Simulation summary

- YHfPt4Ga2 [#187], (11-20)-oriented surface, 8.6 Å thick film: r²SCAN surface energy 1.6 J/m2
- Ag2Al [#11], (010)-oriented surface, 8.9 Å thick film: HISS (remark: doubtful: it includes the strain energy of another functional's geometry) surface energy 1.0 J/m2
- Hf2ZrCo3 [#123], (110)-oriented surface, 4.4 Å thick film: r²SCAN (remark: doubtful) surface energy 2.0 J/m2
- Zr2N [I41/amd], (001) surface, 4.8 Å film: r2SCAN+SOC surface energy 1.7 J/m2